First-principles data

At the DFT (LDA) level, TiNbPd4 (Cmmm) (remark: doubtful: it includes the strain energy of another functional's geometry) shows an energy of mixing from NbPd2 and TiPd2 in the I4/mmm structure of -11.51 meV/atom.